Compound & Symmetry & Case & Theory & Remark & Result \\
\hline
PbCs2SbH & #11 & tin incorporated on the antimony sublattice (Sn_{Sb}), 1-in-8 replacement & PBEsol & - & net spin moment of the cell 1 μB; largest spin moment on one atom 0.312 μB \\
BaAl2O4 & P6322 & Cd substituting for Al, 1 in 12 & r2SCAN+rVV10 & - & net spin moment of the cell 1 μB; largest spin moment on one atom 0.175 μB \\
GeAs2Te4 & #166 & vanadium incorporated on the tellurium sublattice (3-fold site), 1-in-16 replacement & GAM & doubtful: the moment doesn't fit the electron count, so bands are partly filled on this k-mesh & net spin moment of the cell 2.611 μB; largest spin moment on one atom 2.462 μB \\
Bi2CsBr7 & #2 & neutral native bromine interstitial (Br_{i}), 40-atom supercell & r2SCAN & - & net spin moment of the cell 1 μB; largest spin moment on one atom 0.479 μB \\
MoCaSr2N4 & #31 & neutral strontium vacancy (V_{Sr}), 32-atom supercell & r2SCAN & - & net spin moment of the cell 2 μB; largest spin moment on one atom 0.403 μB \\
hexagonal perovskite Ta4Ba5O15 & - & zirconium incorporated on the tantalum sublattice (Zr_{Ta}) (3-fold site), 1-in-4 replacement & MVS & - & net spin moment of the cell 1.027 μB; largest spin moment on one atom 0.269 μB \\
ZrGeSSe3 & #36 & tantalum incorporated on the zirconium sublattice (Ta_{Zr}), 1-in-6 replacement & rVV10 & doubtful & net spin moment of the cell 0.222 μB; largest spin moment on one atom 0.089 μB \\
Ta6BaO16 & #38 & phosphorus incorporated on the oxygen sublattice (P_{O}) (site 10 of 10), dopant: P, 3.12% & PBEsol & - & net spin moment of the cell 1 μB; largest spin moment on one atom 0.487 μB \\
4H-ZnS & #186 & hafnium incorporated on the zinc sublattice (Hf_{Zn}) (site 2 of 2), 1-in-16 replacement & TM & doubtful: the moment doesn't fit the electron count, so bands are partly filled on this k-mesh & net spin moment of the cell 1.889 μB; largest spin moment on one atom 0.884 μB \\
CoPt3 & Pm-3m & Cr substituting for Co, 1 in 8 & WC & doubtful & net spin moment of the cell 21.79 μB \\
In3AlP2Sb2 & Cmm2 & neutral P interstitial, 32-atom cell & EV93 & - & net spin moment of the cell 1 μB; largest spin moment on one atom 0.164 μB \\
ZnTe & - & germanium incorporated on the tellurium sublattice (Ge_{Te}), 1-in-16 replacement & PBEsol & doubtful & net spin moment of the cell 0.207 μB; largest spin moment on one atom 0.029 μB \\
CoHfYAs2 & #186 & neutral arsenic-on-cobalt antisite defect (As_{Co}), 30-atom supercell & vdW-DF2 & doubtful: the moment doesn't fit the electron count, so bands are partly filled on this k-mesh & net spin moment of the cell 0.962 μB; largest spin moment on one atom 0.423 μB \\
InMgF5 & #15 & lead incorporated on the indium sublattice (Pb_{In}), 1-in-4 replacement & r2SCAN & - & net spin moment of the cell 1 μB; largest spin moment on one atom 0.236 μB \\
HfMg2O4 & #141 & neutral magnesium-on-hafnium antisite defect (Mg_{Hf}), 28-atom supercell & r2SCAN & - & net spin moment of the cell 1.999 μB; largest spin moment on one atom 0.365 μB \\
AlGa5N6 & #21 & neutral gallium vacancy (V_{Ga}) (site 2 of 3), 24-atom supercell & HSE06 & doubtful & net spin moment of the cell 1 μB \\
ReCoSr2O6 & #14 & chlorine incorporated on the oxygen sublattice (Cl_{O}) (site 1 of 3), 1-in-24 replacement & TASK & not the ground state; doubtful & net spin moment of the cell 13 μB; largest spin moment on one atom 2.749 μB \\
kurgantaite (CaSrH2B5O10Cl) & - & silicon incorporated on the boron sublattice (Si_{B}) (site 5 of 5), 1-in-10 replacement & PBEsol & - & net spin moment of the cell 0.999 μB; largest spin moment on one atom 0.212 μB \\
VTiHf3N5 & #160 & neutral hafnium vacancy (Vac_{Hf}) (site 2 of 3), 40-atom supercell & r2SCAN & doubtful & net spin moment of the cell 7.17 μB \\
Hg5GaMg2Te8 & #1 & close dopant pair & HSE06 & doubtful & net spin moment of the cell 0.000 μB \\
Zn5MgO6 & #6 & silver incorporated on the zinc sublattice (Ag_{Zn}) (site 3 of 5), 1-in-10 replacement & r2SCAN & - & net spin moment of the cell 1 μB; largest spin moment on one atom 0.295 μB \\
ZnAg2SiO4 & #7 & ruthenium incorporated on the silver sublattice (Ru_{Ag}) (site 2 of 2), dopant: Ru, 12.5% & LDA & - & net spin moment of the cell 3.001 μB; largest spin moment on one atom 2.379 μB \\
Ni2GeO4 & #141 & platinum incorporated on the nickel sublattice (Pt_{Ni}), 1-in-8 replacement & r2SCAN & - & net spin moment of the cell 14 μB; largest spin moment on one atom 1.668 μB \\
4Hb-TaS2 & P63/mmc & Ni substituting for Ta (site 1 of 2), 25% Ni & HSE06 & - & net spin moment of the cell 0.828 μB; largest spin moment on one atom 0.284 μB \\